r²SCAN predicts that an O atom (bonded to 3 In at 2.01 to 2.13 Å) in amorphous InGaZnO_x (In/Ga/Zn molar ratio 2/1/1) (pristine structure from quench run 7) (remark: such values missed their lab check; a learned potential made the glass) has a ¹⁷O QCC (C_Q) of 4.77 MHz and a quadrupole asymmetry parameter η of 0.40.

r²SCAN gives an O atom (bonded to 3 Ga; 3.66 Å from the defect) at interstitial H (charge -1; as a hydroxyl; nearest metals Ga at 2.5 Å, In at 2.6 Å, Ga at 2.7 Å, Ga at 3.0 Å and Ga at 3.1 Å) in a-InGaO (In:Ga = 1:5) (remark: such values missed their lab check; a learned potential made the glass; metals trap two of the electrons, and in HSE06 such forms are almost never as stable as charge +1) a ¹⁷O QCC (C_Q) of 4.33 MHz and a quadrupole asymmetry parameter η of 0.62.